Simulation summary

Calculations on a stack of α-In2Se3 (fourfold side up), α-In2Se3 (fourfold side down) and α-In2Se3 (fourfold side down) (bottom to top) in AcBbA CaAbC BcCaB stacking (sites lettered from the bottom, anions in capitals) with rev-vdW-DF2 with spin-orbit coupling (remark: not checked against measurements; rough, as the gap is nearly or fully closed) yield a fraction of the CBM state localized on layer 2 from the bottom of 4 % and a fraction of the CBM state localized on layer 3 from the bottom of 92 %.